compound	symmetry	case	functional	result
orthorhombic scandium(III) sulfide (Sc2S3)	Fddd	Mn_Sc center	r2SCAN, against HSE06's band edges	donor CTL below the CB minimum 1.32 eV; acceptor level position above Ev 1.21 eV; depth ΔE of the deepest defect level from the closer of Ec and Ev 0.78 eV
Sb3AsTe6	Cm	-	HSE06	theoretical smallest direct gap 0.53 eV; theoretical band-gap energy (incl. SOC) 0.16 eV
tetragonal Mo8ClF47(301) surface	I4mm	-	r2SCAN+rVV10	specific surface energy 0.04 J m-2
Pt3Bi2Se2	C2/m	(001) surface	RPBE	H adsorption energy (RPBE) -0.01 eV; ΔE_ads(OH) at the RPBE level 0.54 eV; difference in adsorption energy (H minus OH) calculated with the RPBE functional -0.55 eV